Computed values

Calculations on B at a vacancy trap on the Si sublattice of trinickel silicide [Pm-3m] (B adjacent to 12 Ni) with r2SCAN yield a closest B-Ni contact of 2.16 Å and a B–vacancy distance (vacancy on the nearest ideal Si site) of 0.40 Å.